Simulation summary

We ran r²SCAN+rVV10 on triclinic IrTe2 [P-1] and found that its E_f is -0.3 eV atom⁻¹.
We ran DD-RSH-CAM with spin-orbit coupling on BeSnP₂O₈ [C2, monoclinic] and found that its computed band gap is 7.3 eV.